{"compound": "an isolated pair of neutral K and Os atoms", "system": "lowest electronic state found, spin-unrestricted", "method": "scalar-relativistic r²SCAN", "net number of unpaired spins (0.3 Å apart)": 1, "net number of unpaired spins (0.35 Å apart)": 1, "net number of unpaired spins (0.4 Å apart)": 1, "net number of unpaired spins (0.45 Å apart)": 1, "net number of unpaired spins (0.5 Å apart)": 1, "net number of unpaired spins (0.6 Å apart)": 1}
{"compound": "an isolated pair of neutral Mg and Ba atoms", "system": "lowest electronic state found, spin-unrestricted", "method": "scalar-relativistic r²SCAN", "remark": "spin-contaminated, so the true ground state's may differ", "net number of unpaired spins (0.7 Å apart)": 2, "net number of unpaired spins (1.1 Å apart)": 2, "net number of unpaired spins (3.5 Å apart)": 0.00}
{"compound": "an isolated pair of neutral Sc and Os atoms", "system": "lowest electronic state found, spin-unrestricted", "method": "scalar-relativistic r²SCAN", "net number of unpaired spins (1.3 Å apart)": 1, "net number of unpaired spins (1.4 Å apart)": 1, "net number of unpaired spins (1.5 Å apart)": 1, "net number of unpaired spins (1.6 Å apart)": 1, "net number of unpaired spins (1.8 Å apart)": 1, "net number of unpaired spins (2 Å apart)": 1}
{"compound": "chromium–bismuth neutral-atom pair in isolation", "system": "lowest electronic state found, spin-unrestricted", "method": "scalar-relativistic r²SCAN", "remark": "spin-contaminated, so the true ground state's may differ", "net number of unpaired spins (1.1 Å apart)": 1, "net number of unpaired spins (1.2 Å apart)": 3, "net number of unpaired spins (1.8 Å apart)": 3, "net number of unpaired spins (2 Å apart)": 3, "net number of unpaired spins (2.2 Å apart)": 3, "net number of unpaired spins (2.4 Å apart)": 3}
{"compound": "vanadium–lanthanum neutral-atom pair in isolation", "system": "lowest electronic state found, spin-unrestricted", "method": "scalar-relativistic Hartree-Fock", "remark": "unlike r2SCAN's", "net number of unpaired spins (1.3 Å apart)": 2, "net number of unpaired spins (1.4 Å apart)": 4, "net number of unpaired spins (1.5 Å apart)": 4, "net number of unpaired spins (1.6 Å apart)": 4, "net number of unpaired spins (1.8 Å apart)": 2}
{"compound": "pair of neutral O atoms in vacuum", "system": "lowest electronic state found, spin-unrestricted", "method": "scalar-relativistic r²SCAN", "net number of unpaired spins (0.07 Å apart)": 2, "net number of unpaired spins (0.1 Å apart)": 2, "net number of unpaired spins (0.125 Å apart)": 2, "net number of unpaired spins (0.15 Å apart)": 2, "net number of unpaired spins (0.2 Å apart)": 2, "net number of unpaired spins (0.3 Å apart)": 2}
{"compound": "pair of neutral Mg atoms in vacuum", "system": "lowest electronic state found, spin-unrestricted", "method": "scalar-relativistic r²SCAN", "net number of unpaired spins (2.4 Å apart)": 0.00, "net number of unpaired spins (2.6 Å apart)": 0.00, "net number of unpaired spins (2.8 Å apart)": 0.00, "net number of unpaired spins (3 Å apart)": 0.00, "net number of unpaired spins (3.25 Å apart)": 0.00}
{"compound": "neon–zirconium neutral-atom pair in isolation", "system": "lowest electronic state found, spin-unrestricted", "method": "scalar-relativistic CCSD(T)", "remark": "unlike r2SCAN's", "net number of unpaired spins (1.1 Å apart)": 2, "net number of unpaired spins (1.2 Å apart)": 2, "net number of unpaired spins (1.3 Å apart)": 2, "net number of unpaired spins (1.4 Å apart)": 2, "net number of unpaired spins (1.5 Å apart)": 2, "net number of unpaired spins (2 Å apart)": 2}